Calculated properties

Task: estimate the PBEsol+D3(BJ) result for AlAs2In2Sb (No. 156) (remark: doubtful: it includes the strain energy of another functional's geometry).
Answer: formation enthalpy -0.08 eV atom⁻¹

Task: estimate the r2SCAN result for CHfN2Ta2 (No. 156).
Answer: formation enthalpy -1.18 eV atom⁻¹

Task: estimate the PBE result for H2KNaO2 (No. 6) (remark: doubtful: it includes the strain energy of another functional's geometry).
Answer: formation enthalpy -1.27 eV atom⁻¹

Task: estimate the LDA result for Cd5S4Te (No. 166).
Answer: formation enthalpy -0.51 eV atom⁻¹

When Cl4K2Pd (P4/mmm) is measured, the formation enthalpy is -1095 kJ/mol (298.15 K).
Q: What does PET-MAD-S 1.6 (machine-learned potential) give for Cl4K2Pd (No. 123)?
A: The formation enthalpy is -1.64 eV atom⁻¹.

Q: What does PBEsol give for beta-N4Sn3 (No. 176) (remark: doubtful: it includes the strain energy of another functional's geometry)?
A: The formation enthalpy is 0.22 eV atom⁻¹.

Q: What does PET-MAD-S 1.6 (machine-learned potential) give for NaCsGeCl6 (F-43m)?
A: The formation enthalpy is -1.49 eV atom⁻¹.

Q: What does PBEsol give for S3SeSn4 (No. 221)?
A: The formation enthalpy is -0.45 eV atom⁻¹.